Relaxed structures from a DFT study of In on Al's site near the interface of amorphous Al2O3 on amorphous InGaZn4O7

They can include metastable forms and reference structures, such as a clean host or a free molecule. Learned potentials proposed many of the starting structures, and made any amorphous part.

A periodic cell (Al51Ga11In12O155Zn44, charge -1, net moment 1 μB), relaxed in r2SCAN:
273
Lattice="11 0 0 0 11 0 0 0 25.5228" pbc="T T T"
Zn 3.379 4.465 0.01
Zn 0.652 1.524 0.133
O 8.592 7.706 0.218
Al 10.541 4.613 0.335
Zn 5.073 8.711 0.448
Zn 2.201 7.067 0.451
Zn 10.513 7.835 0.517
Ga 6.731 0.415 0.571
O 7.081 9.652 0.619
In 7.511 5.849 0.68
O 3.163 8.935 0.778
Zn 8.68 2.275 1.406
O 2.99 5.665 1.442
O 5.979 7.224 1.454
O 10.5 1.548 1.796
O 4.041 1.856 1.786
O 7.686 3.96 1.967
O 10.808 4.453 2.107
O 0.877 7.566 2.113
O 6.959 1.314 2.156
In 7.764 8.42 2.188
In 5.693 3.11 2.335
Zn 4.468 6.501 2.426
Zn 1.338 5.64 2.577
O 8.641 6.542 2.572
Zn 2.368 8.899 2.658
Zn 10.749 10.884 2.773
O 9.573 9.335 2.987
O 1.703 10.69 2.963
Ga 3.088 0.94 3.066
Zn 0.348 2.749 3.166
O 4.875 4.837 3.33
In 8.914 4.766 3.618
Zn 10.525 7.673 3.579
O 3.801 7.91 3.632
O 6.983 9.572 3.707
O 2.167 2.411 3.827
O 4.438 10.946 3.841
Zn 6.364 0.588 3.883
O 5.534 2.459 4.438
O 1.935 5.458 4.447
Zn 5.253 8.978 4.463
Ga 8.698 10.012 4.64
O 10.189 3.345 4.688
In 3.405 3.84 4.706
O 10.321 0.171 4.781
Zn 5.753 5.744 4.837
O 0.966 8.396 4.851
O 9.95 6.315 5.03
Zn 2.62 7.277 5.086
O 7.572 4.995 5.27
Zn 1.041 10.342 5.266
O 7.716 0.426 5.401
O 6.383 7.38 5.571
Zn 4.366 0.592 5.693
In 0.358 4.813 5.762
Zn 9.466 1.595 5.905
Ga 8.163 6.855 5.913
O 8.955 8.653 5.864
O 4.669 4.66 6.104
O 2.507 0.281 6.16
In 6.49 3.246 6.197
O 5.057 9.769 6.245
In 10.806 7.968 6.617
O 1.872 3.598 6.66
O 3.301 7.716 6.832
Zn 6.674 10.787 6.936
Zn 1.564 1.668 7.008
O 5.46 1.461 7.083
O 8.246 2.487 7.158
Zn 5.403 8.134 7.243
O 0.604 6.18 7.439
O 0.845 9.551 7.419
Zn 2.943 9.626 7.353
O 10.753 1.501 7.586
O 8.733 6.847 7.746
Zn 4.698 5.114 7.986
O 6.268 4.036 8.231
Zn 2.384 6.805 8.229
O 6.786 9.595 8.446
Zn 9.736 2.885 8.537
Ga 1.999 3.851 8.522
Zn 4.264 1.201 8.585
O 5.604 6.753 8.553
Zn 0.088 10.856 8.62
Zn 7.02 2.334 8.782
Zn 7.317 5.627 8.848
O 2.601 2.142 8.91
Zn 10.257 5.729 8.925
O 3.888 10.316 8.934
In 8.395 8.491 9.144
O 3.139 5.133 9.152
O 0.42 4.019 9.42
O 8.812 4.479 9.36
O 9.548 10.149 9.685
O 5.713 1.404 9.949
O 2.372 7.742 9.856
O 8.589 2.049 10.078
Zn 5.718 10.227 10.07
O 10.43 7.164 10.234
O 1.187 10.989 10.25
O 7.537 7.088 10.434
Zn 5.538 7.292 10.403
In 2.861 9.626 10.677
Ga 8.577 0.373 10.811
In 2.161 1.721 10.98
Ga 1.075 7.279 11.038
Ga 8.441 3.695 11.101
Zn 3.473 5.13 11.213
O 4.774 8.852 11.257
Ga 5.433 2.49 11.389
O 6.621 3.92 11.358
Zn 0.416 4.419 11.371
Zn 10.809 10.011 11.388
O 7.189 10.374 11.353
O 3.734 3.212 11.572
Zn 8.985 6.956 11.732
O 3.487 0.33 11.818
O 9.616 4.96 11.849
O 4.941 6.152 11.954
O 1.19 8.823 12.033
O 1.701 5.796 12.05
O 9.784 0.426 12.191
O 0.729 2.679 12.157
O 9.385 8.648 12.654
Zn 6.481 5.324 12.766
O 8.461 2.662 12.895
Zn 4.728 7.854 12.981
Zn 7.73 9.584 13.021
O 5.646 1.63 13.129
Ga 10.185 1.994 13.116
Al 4.123 0.56 13.415
O 8.001 6.242 13.625
Zn 0.004 8.604 13.672
Zn 9.675 5.311 13.796
O 3.003 7.562 13.879
Zn 4.292 3.299 13.992
Al 1.996 6.103 14.008
Ga 7.105 2.439 14.112
Zn 1.564 2.717 14.14
O 6.321 8.32 14.116
O 2.717 4.463 14.225
O 0.217 6.701 14.239
O 3.191 1.695 14.282
O 6.166 4.085 14.323
O 4.219 10.012 14.328
O 0.189 1.282 14.426
O 10.556 3.767 14.381
O 7.201 10.622 14.614
O 1.221 9.651 14.803
Al 2.843 8.959 14.928
Al 7.567 7.329 14.973
Al 5.764 9.767 15.259
Al 0.358 0.015 15.541
O 7.763 1.887 15.769
O 9.018 7.865 15.858
Al 8.109 0.183 15.98
Al 5.877 4.778 16.043
O 4.355 5.732 15.991
O 1.834 6.051 15.989
O 9.709 10.454 15.969
Al 10.757 3.796 16.102
Al 2.969 4.455 16.123
Al 0.195 6.74 16.067
O 4.571 3.264 16.155
O 1.494 3.268 16.255
O 6.871 6.36 16.255
O 5.311 0.173 16.56
O 10.087 5.446 16.573
O 3.167 8.496 16.587
O 6.292 8.889 16.707
O 0.944 0.512 17.042
O 7.357 4.143 16.962
Al 9.727 8.993 16.977
Al 4.814 1.794 17.107
O 0.333 8.235 17.068
O 9.836 2.859 17.2
Al 3.477 6.535 17.376
Al 1.621 1.993 17.519
Al 7.931 2.543 17.52
Al 8.475 5.413 17.477
O 7.714 10.976 17.721
Al 6.405 7.472 17.813
Al 1.92 8.749 17.843
O 3.049 4.771 17.896
O 3.277 1.528 17.966
Al 6.043 10.247 17.99
O 6.143 2.318 18.226
O 4.997 6.577 18.426
O 7.748 6.601 18.593
O 2.397 7.258 18.599
O 9.479 9.426 18.685
O 1.068 2.952 18.899
O 2.193 10.096 18.927
Al 10.167 3.082 19.04
O 9.126 4.566 19.018
O 8.779 1.882 19.058
O 6.017 8.819 19.097
Al 8.908 0.122 19.229
O 5.065 0.103 19.364
Al 3.312 0.392 19.352
Al 2.487 4.225 19.436
Al 5.678 3.057 19.75
O 3.867 3.106 20.031
O 6.427 4.645 20.046
O 1.111 5.337 20.005
Al 8.184 5.589 20.13
Al 5.188 5.91 20.055
Al 10.009 8.486 20.074
O 0.734 8.443 20.208
O 10.672 0.253 20.297
Al 2.023 6.999 20.306
O 9.372 6.945 20.453
Al 1.199 10.175 20.54
O 3.547 5.585 20.575
Al 5.066 8.605 20.57
O 7.733 10.823 20.553
Al 6.078 0.33 20.912
O 10.448 3.077 20.874
O 3.335 8.32 20.942
O 2.495 0.438 20.957
O 5.719 2.023 21.19
O 5.883 7.109 21.186
Al 0.553 4.367 21.323
Al 10.654 1.487 21.624
O 9.464 9.142 21.638
O 5.328 9.925 21.689
Al 3.992 2.686 21.805
O 2.173 3.752 21.962
O 8.414 5.458 21.998
O 1.835 6.657 22.101
Al 9.049 7.227 22.182
Al 8.406 10.473 22.214
Al 3.257 5.347 22.446
O 9.18 1.121 22.502
O 0.926 10.073 22.472
O 4.648 4.105 22.707
Al 3.009 8.064 22.721
Al 2.213 0.406 22.857
O 0.908 1.747 22.865
O 10.859 4.745 22.929
O 6.825 0.275 22.98
O 3.744 1.416 23.028
O 4.21 6.799 23.111
Al 5.981 7.101 23.113
O 7.668 7.751 23.087
O 10.457 7.455 23.25
Al 8.966 4.501 23.342
O 7.523 3.332 23.397
Al 10.595 9.264 23.441
O 3.371 9.761 23.449
Al 5.183 10.296 23.451
Al 7.876 1.617 23.572
Al 1.277 3.401 23.731
Al 0.861 6.378 23.655
Al 5.946 4.112 23.915
O 8.934 9.898 23.888
O 2.244 5.095 24
O 5.824 8.711 24.145
O 1.979 7.832 24.212
O 6.38 5.755 24.297
Al 7.738 8.785 24.589
O 2.017 0.328 24.883
O 10.835 3.158 24.913
Al 2.097 9.542 24.935
O 5.192 0.117 25.102
O 8.987 4.92 25.062
O 0.278 9.399 25.143
In 3.814 1.619 25.226
O 2.249 2.905 25.207
O 8.022 1.438 25.286
O 5.175 3.479 25.407
O 0.367 6.105 25.419

A periodic cell (Al51Ga11In12O155Zn44), relaxed in r2SCAN:
273
Lattice="11 0 0 0 11 0 0 0 25.5228" pbc="T T T"
Zn 3.385 4.476 0.012
Zn 0.65 1.524 0.125
O 8.593 7.716 0.228
Al 10.549 4.623 0.345
Zn 2.212 7.069 0.442
Zn 5.08 8.725 0.443
Zn 10.519 7.847 0.509
Ga 6.74 0.426 0.571
O 7.081 9.662 0.621
In 7.521 5.867 0.675
O 3.171 8.936 0.785
Zn 8.686 2.293 1.396
O 2.991 5.674 1.451
O 5.992 7.23 1.465
O 10.502 1.569 1.812
O 4.035 1.869 1.799
O 7.707 3.983 1.983
O 10.807 4.468 2.124
O 0.876 7.58 2.127
O 6.961 1.333 2.157
In 7.768 8.437 2.183
In 5.7 3.127 2.305
Zn 4.465 6.523 2.42
Zn 1.337 5.665 2.575
O 8.674 6.578 2.603
Zn 2.365 8.911 2.65
Zn 10.749 10.896 2.769
O 9.569 9.361 2.978
O 1.7 10.701 2.973
Ga 3.085 0.949 3.072
Zn 0.353 2.76 3.171
O 4.882 4.852 3.313
In 8.93 4.788 3.626
Zn 10.501 7.683 3.575
O 3.796 7.921 3.636
O 6.972 9.589 3.694
O 2.169 2.421 3.841
Zn 6.342 0.612 3.886
O 4.427 10.964 3.864
O 5.541 2.494 4.415
O 1.948 5.458 4.442
Zn 5.264 8.969 4.463
Ga 8.682 10.027 4.623
O 10.203 3.364 4.696
In 3.427 3.844 4.675
O 10.309 0.184 4.784
Zn 5.754 5.738 4.829
O 0.939 8.386 4.866
O 9.962 6.297 5.049
Zn 2.609 7.296 5.084
O 7.574 5 5.269
Zn 1.008 10.326 5.277
O 7.704 0.436 5.397
O 6.369 7.372 5.57
Zn 4.33 0.536 5.727
In 0.379 4.82 5.754
O 8.947 8.638 5.806
Zn 9.455 1.583 5.925
Ga 8.147 6.858 5.913
O 4.656 4.662 6.094
O 2.47 0.251 6.183
In 6.479 3.238 6.194
O 5.082 9.756 6.239
In 10.767 7.943 6.626
O 1.848 3.593 6.663
O 3.277 7.727 6.835
Zn 6.672 10.791 6.939
Zn 1.558 1.661 7.026
O 5.434 1.459 7.065
O 8.235 2.489 7.157
Zn 5.385 8.143 7.255
O 0.597 6.161 7.438
O 0.789 9.531 7.434
Zn 2.867 9.606 7.404
O 10.739 1.501 7.591
O 8.756 6.887 7.737
Zn 4.691 5.115 7.981
O 6.263 4.043 8.213
Zn 2.373 6.796 8.229
O 6.786 9.601 8.449
Ga 1.99 3.848 8.526
O 5.601 6.754 8.548
Zn 4.26 1.196 8.591
Zn 9.73 2.879 8.553
Zn 0.069 10.859 8.635
Zn 7.016 2.353 8.794
O 2.586 2.133 8.89
Zn 7.309 5.631 8.859
Zn 10.251 5.729 8.944
O 3.872 10.31 8.929
O 3.13 5.134 9.136
In 8.388 8.503 9.179
O 0.409 4.019 9.418
O 8.802 4.482 9.35
O 9.537 10.162 9.693
O 2.348 7.755 9.841
O 5.712 1.406 9.943
O 8.58 2.056 10.08
Zn 5.712 10.229 10.077
O 10.415 7.177 10.229
O 1.182 10.991 10.251
O 7.53 7.078 10.431
Zn 5.528 7.286 10.404
In 2.855 9.624 10.69
Ga 8.568 0.384 10.825
In 2.156 1.719 10.981
Ga 1.062 7.289 11.037
Ga 8.431 3.699 11.11
Zn 3.464 5.129 11.228
O 6.609 3.928 11.345
O 4.769 8.849 11.251
Ga 5.42 2.495 11.387
Zn 0.413 4.42 11.379
Zn 10.803 10.024 11.408
O 7.189 10.363 11.35
O 3.715 3.207 11.516
Zn 8.973 6.958 11.748
O 3.494 0.332 11.81
O 9.611 4.965 11.842
O 1.694 5.802 12.036
O 4.936 6.153 11.952
O 1.187 8.829 12.032
O 9.779 0.443 12.196
O 0.726 2.681 12.153
O 9.387 8.66 12.644
Zn 6.47 5.323 12.773
O 8.453 2.668 12.889
Zn 4.731 7.857 12.988
Zn 7.729 9.588 13.03
O 5.643 1.64 13.122
Ga 10.183 2.01 13.129
Al 4.127 0.558 13.411
O 7.999 6.249 13.617
Zn 10.999 8.605 13.679
Zn 9.671 5.311 13.799
O 3.001 7.564 13.874
Zn 4.303 3.291 14.046
Al 1.994 6.106 14.014
Ga 7.106 2.441 14.116
Zn 1.569 2.717 14.143
O 6.326 8.326 14.116
O 2.721 4.464 14.217
O 0.21 6.699 14.227
O 3.192 1.694 14.274
O 6.17 4.09 14.33
O 4.221 10.011 14.325
O 0.199 1.278 14.419
O 10.543 3.757 14.377
O 7.198 10.634 14.614
O 1.221 9.649 14.804
Al 2.843 8.958 14.93
Al 7.571 7.333 14.976
Al 5.765 9.774 15.265
Al 0.36 0.016 15.541
O 7.767 1.894 15.768
O 9.036 7.864 15.85
Al 8.112 0.19 15.982
O 4.353 5.737 15.994
O 1.822 6.049 15.976
O 9.71 10.455 15.968
Al 10.753 3.794 16.101
Al 2.958 4.47 16.128
Al 5.88 4.787 16.055
Al 0.183 6.745 16.061
O 4.571 3.267 16.162
O 1.493 3.272 16.252
O 6.873 6.366 16.256
O 5.311 0.177 16.563
O 10.082 5.443 16.565
O 3.171 8.493 16.588
O 6.309 8.896 16.708
O 0.948 0.515 17.041
O 7.357 4.147 16.971
Al 9.731 8.997 16.98
Al 4.816 1.797 17.119
O 0.336 8.235 17.071
O 9.837 2.859 17.205
Al 3.491 6.543 17.388
Al 1.621 1.996 17.52
Al 7.932 2.544 17.528
Al 8.482 5.412 17.485
O 7.717 10.991 17.724
Al 6.414 7.478 17.818
Al 1.923 8.751 17.846
O 3.047 4.782 17.898
O 3.277 1.537 17.973
Al 6.049 10.253 17.993
O 6.144 2.324 18.235
O 5.009 6.578 18.432
O 7.757 6.606 18.595
O 2.405 7.264 18.606
O 9.48 9.432 18.688
O 1.071 2.958 18.901
O 2.195 10.1 18.931
Al 10.172 3.086 19.046
O 9.136 4.573 19.024
O 8.782 1.89 19.07
O 6.018 8.825 19.099
Al 8.912 0.13 19.234
O 5.067 0.11 19.365
Al 3.313 0.397 19.355
Al 2.489 4.228 19.437
Al 5.683 3.066 19.759
O 3.871 3.116 20.043
O 1.12 5.34 20.015
O 6.434 4.653 20.058
Al 8.191 5.595 20.135
Al 5.196 5.918 20.064
Al 10.011 8.493 20.079
O 0.737 8.446 20.215
O 10.676 0.257 20.305
Al 2.027 7.005 20.313
O 9.373 6.953 20.462
Al 1.203 10.179 20.543
O 3.556 5.592 20.589
Al 5.069 8.616 20.575
O 7.736 10.829 20.56
Al 6.079 0.338 20.906
O 10.457 3.083 20.883
O 2.499 0.444 20.962
O 3.339 8.329 20.951
O 5.723 2.03 21.199
O 5.887 7.122 21.196
Al 0.559 4.373 21.333
Al 10.66 1.492 21.631
O 9.47 9.148 21.649
O 5.33 9.939 21.693
Al 4 2.691 21.817
O 2.178 3.759 21.983
O 8.42 5.464 22.008
O 1.838 6.663 22.11
Al 9.053 7.234 22.189
Al 8.41 10.481 22.219
O 9.185 1.129 22.509
Al 3.262 5.355 22.456
O 0.934 10.077 22.481
O 4.649 4.105 22.739
Al 3.013 8.072 22.725
Al 2.22 0.41 22.855
O 0.912 1.749 22.881
O 10.866 4.747 22.944
O 6.831 0.282 22.997
O 3.751 1.418 23.04
O 4.213 6.807 23.124
Al 5.983 7.112 23.117
O 7.673 7.753 23.099
Al 8.973 4.508 23.349
O 10.457 7.46 23.265
O 7.527 3.342 23.416
Al 10.598 9.272 23.441
O 3.375 9.771 23.46
Al 5.187 10.314 23.453
Al 7.881 1.625 23.575
Al 1.284 3.409 23.737
Al 0.864 6.386 23.66
Al 5.954 4.121 23.937
O 8.939 9.906 23.896
O 2.248 5.11 24.016
O 5.829 8.724 24.148
O 1.979 7.843 24.217
O 6.381 5.768 24.316
Al 7.741 8.796 24.588
O 2.022 0.335 24.906
O 10.842 3.164 24.934
Al 2.101 9.55 24.938
O 5.195 0.129 25.115
O 8.993 4.924 25.076
In 3.81 1.621 25.236
O 2.258 2.918 25.216
O 0.281 9.412 25.151
O 8.035 1.447 25.292
O 0.372 6.115 25.434
O 5.197 3.5 25.452

A periodic cell (Al51Ga11In12O155Zn44), relaxed in HSE06:
273
Lattice="11 0 0 0 11 0 0 0 25.5228" pbc="T T T"
Zn 3.394 4.465 -0.001
Zn 0.659 1.523 0.106
O 8.598 7.715 0.216
Al 10.566 4.627 0.322
Zn 2.211 7.074 0.418
Zn 5.09 8.709 0.415
Ga 6.751 0.418 0.542
Zn 10.528 7.851 0.479
O 7.085 9.655 0.598
In 7.538 5.868 0.662
O 3.177 8.924 0.747
Zn 8.691 2.281 1.376
O 2.997 5.681 1.424
O 6.002 7.223 1.445
O 10.511 1.569 1.802
O 4.056 1.875 1.774
O 7.717 3.981 1.972
O 6.964 1.323 2.125
O 10.824 4.478 2.095
O 0.876 7.586 2.117
In 7.773 8.435 2.158
In 5.723 3.121 2.287
Zn 4.467 6.525 2.4
Zn 1.347 5.675 2.551
O 8.65 6.571 2.588
Zn 2.374 8.928 2.61
Zn 10.771 10.898 2.776
O 1.722 10.723 2.895
Ga 3.095 0.963 3.044
O 9.562 9.366 2.962
Zn 0.357 2.778 3.147
O 4.885 4.847 3.285
In 8.928 4.794 3.612
Zn 10.505 7.701 3.569
O 3.792 7.927 3.619
O 6.971 9.579 3.661
O 2.192 2.441 3.817
Zn 6.343 0.628 3.873
O 4.426 10.998 3.869
O 5.613 2.519 4.382
O 1.951 5.46 4.43
Zn 5.276 8.963 4.444
In 3.435 3.868 4.624
Ga 8.667 10.011 4.599
O 10.21 3.393 4.665
O 10.294 0.172 4.777
Zn 5.77 5.696 4.819
O 0.921 8.384 4.879
O 9.965 6.293 5.033
Zn 2.6 7.319 5.068
O 7.589 4.997 5.265
O 7.699 0.407 5.391
Zn 0.94 10.303 5.367
O 6.354 7.349 5.553
Zn 4.277 0.481 5.739
In 0.384 4.822 5.729
O 8.938 8.615 5.77
Zn 9.427 1.542 5.944
Ga 8.132 6.849 5.893
O 4.644 4.633 6.072
O 2.425 0.23 6.219
In 6.468 3.212 6.191
O 5.083 9.731 6.222
In 10.734 7.905 6.613
O 1.803 3.596 6.683
O 3.244 7.725 6.842
Zn 6.639 10.789 6.928
O 5.391 1.451 7.04
Zn 1.54 1.674 7.043
O 8.208 2.466 7.16
Zn 5.341 8.108 7.223
O 0.567 6.146 7.428
O 0.726 9.501 7.432
Zn 2.814 9.588 7.444
O 10.717 1.475 7.6
O 8.743 6.906 7.723
Zn 4.683 5.108 7.963
O 6.257 4.042 8.187
Zn 2.338 6.784 8.235
Ga 1.967 3.847 8.537
O 5.597 6.747 8.541
O 6.776 9.636 8.465
Zn 4.245 1.194 8.593
Zn 9.712 2.859 8.563
Zn 0.045 10.837 8.652
Zn 7.003 2.371 8.812
Zn 7.307 5.629 8.843
O 2.566 2.135 8.903
O 3.843 10.312 8.936
Zn 10.246 5.718 8.966
O 3.121 5.128 9.119
In 8.345 8.509 9.148
O 0.396 4.015 9.436
O 8.786 4.471 9.355
O 9.511 10.133 9.702
O 2.335 7.764 9.838
O 5.693 1.414 9.945
O 8.566 2.049 10.092
Zn 5.706 10.24 10.096
O 10.441 7.14 10.261
O 1.177 10.975 10.255
O 7.537 7.092 10.415
Zn 5.53 7.279 10.403
In 2.85 9.62 10.697
Ga 8.565 0.375 10.831
In 2.148 1.7 10.984
Ga 8.425 3.688 11.121
Ga 1.083 7.276 11.056
Zn 3.471 5.11 11.245
O 4.759 8.843 11.244
Ga 5.407 2.48 11.403
O 6.607 3.902 11.368
Zn 0.405 4.41 11.403
Zn 10.789 9.988 11.404
O 7.176 10.391 11.379
O 3.705 3.188 11.5
Zn 8.978 6.962 11.737
O 3.481 0.323 11.822
O 9.598 4.947 11.855
O 1.705 5.789 12.049
O 4.944 6.149 11.953
O 1.195 8.82 12.039
O 9.791 0.435 12.179
O 0.727 2.662 12.155
O 9.398 8.659 12.652
Zn 6.468 5.307 12.792
O 8.461 2.65 12.908
Zn 4.729 7.858 12.989
Zn 7.737 9.588 13.039
O 5.631 1.639 13.139
Ga 10.188 1.985 13.126
Al 4.115 0.552 13.421
O 7.996 6.25 13.627
Zn 0.013 8.594 13.692
Zn 9.67 5.309 13.811
O 3.004 7.562 13.89
Al 2.006 6.099 14.039
Ga 7.11 2.428 14.128
Zn 4.305 3.267 14.094
O 6.329 8.329 14.118
Zn 1.56 2.716 14.157
O 2.73 4.459 14.234
O 0.224 6.694 14.245
O 3.18 1.684 14.277
O 6.174 4.072 14.347
O 4.221 10.009 14.34
O 0.184 1.275 14.435
O 10.564 3.765 14.388
O 7.205 10.63 14.628
O 1.226 9.654 14.82
Al 2.843 8.956 14.946
Al 7.564 7.332 14.985
Al 5.771 9.772 15.27
Al 0.362 0.018 15.558
O 7.77 1.883 15.783
O 9.023 7.865 15.86
Al 8.112 0.18 15.999
O 4.355 5.72 16.005
O 1.832 6.042 15.99
O 9.713 10.451 15.981
Al 10.766 3.799 16.108
Al 2.963 4.463 16.142
Al 5.884 4.779 16.065
Al 0.198 6.737 16.074
O 4.579 3.254 16.183
O 1.5 3.271 16.265
O 6.86 6.362 16.255
O 5.323 0.173 16.573
O 10.09 5.445 16.573
O 3.166 8.482 16.598
O 6.305 8.888 16.709
O 7.367 4.147 16.971
Al 9.731 8.989 16.982
O 0.948 0.528 17.05
Al 4.83 1.787 17.141
O 0.335 8.227 17.074
O 9.841 2.877 17.209
Al 3.492 6.533 17.393
Al 1.631 1.999 17.532
Al 7.945 2.548 17.529
Al 8.496 5.399 17.495
O 7.723 10.97 17.733
Al 6.416 7.467 17.814
O 3.054 4.775 17.907
Al 1.921 8.736 17.854
O 3.285 1.526 17.982
Al 6.057 10.24 17.995
O 6.159 2.324 18.243
O 5.009 6.577 18.434
O 7.758 6.593 18.589
O 2.403 7.25 18.605
O 9.493 9.427 18.688
O 1.078 2.959 18.907
O 2.198 10.089 18.927
Al 10.18 3.082 19.046
O 9.138 4.566 19.033
O 8.8 1.877 19.053
O 6.026 8.814 19.096
Al 8.921 0.12 19.231
O 5.074 0.1 19.36
Al 3.32 0.379 19.352
Al 2.5 4.227 19.446
Al 5.691 3.066 19.762
O 3.883 3.115 20.042
O 1.129 5.332 20.017
O 6.437 4.653 20.058
Al 8.191 5.596 20.133
Al 5.2 5.915 20.062
Al 10.022 8.494 20.079
O 0.746 8.441 20.21
O 10.682 0.249 20.3
Al 2.038 6.994 20.311
O 9.362 6.963 20.453
Al 1.207 10.175 20.538
O 3.563 5.585 20.584
Al 5.081 8.607 20.568
O 7.747 10.825 20.555
Al 6.091 0.333 20.9
O 10.464 3.072 20.878
O 3.354 8.315 20.94
O 2.502 0.436 20.951
O 5.731 2.023 21.192
O 5.895 7.115 21.191
Al 0.569 4.357 21.327
Al 10.671 1.482 21.623
O 9.485 9.148 21.648
O 5.341 9.933 21.68
Al 4.011 2.688 21.809
O 2.189 3.753 21.973
O 8.435 5.461 21.997
O 1.853 6.654 22.098
Al 9.06 7.228 22.18
Al 8.421 10.48 22.211
Al 3.268 5.347 22.446
O 9.196 1.124 22.5
O 0.941 10.081 22.467
O 4.657 4.1 22.729
Al 3.03 8.06 22.71
Al 2.225 0.411 22.842
O 0.92 1.75 22.867
O 10.872 4.743 22.93
O 6.841 0.279 22.976
O 3.757 1.413 23.023
O 4.226 6.795 23.116
Al 5.995 7.103 23.105
O 7.683 7.744 23.089
O 10.468 7.454 23.244
Al 8.983 4.509 23.34
O 7.54 3.342 23.404
Al 10.605 9.266 23.415
O 3.387 9.761 23.439
Al 5.194 10.306 23.436
Al 7.888 1.624 23.554
Al 0.873 6.38 23.639
Al 1.298 3.407 23.725
Al 5.965 4.118 23.924
O 8.946 9.899 23.882
O 2.253 5.104 24.002
O 5.84 8.718 24.125
O 1.986 7.839 24.188
O 6.397 5.761 24.306
Al 7.749 8.789 24.571
O 2.034 0.33 24.879
O 10.863 3.17 24.919
Al 2.109 9.546 24.9
O 5.206 0.131 25.088
O 9.004 4.921 25.065
O 0.292 9.408 25.118
In 3.821 1.613 25.214
O 2.276 2.906 25.194
O 8.039 1.442 25.267
O 5.205 3.495 25.429
O 0.381 6.122 25.412
